Simulation summary

When a sheet of Zr2SnPtSe8 (-1.6% uniaxial strain along a shortest lattice vector) is calculated with DFT-PBE, the theoretical smallest valence-to-conduction band gap at the same k-point is 0.327 eV.

When Na<sub>2</sub>LaYO<sub>4</sub> (#12) (uniaxially strained by -3% along [100]) is calculated with HSE06@PBE, the theoretical smallest valence-to-conduction band gap at the same k-point is 5.818 eV.

When ordered Sn<sub>0.25</sub>Si<sub>0.75</sub>O<sub>2</sub> (#10) (lattice fixed to that of GeSi<sub>3</sub>O<sub>8</sub>) is calculated with DFT-PBEsol, the theoretical smallest valence-to-conduction band gap at the same k-point is 3.877 eV.

In experiments on LaAlO3 (perovskite, R-3c), the band gap is 5.6 eV. We ran GW (G0W0 from PBE) on cubic LaAlO3 (Pm-3m) and found that its theoretical smallest valence-to-conduction band gap at the same k-point is 4.818 eV.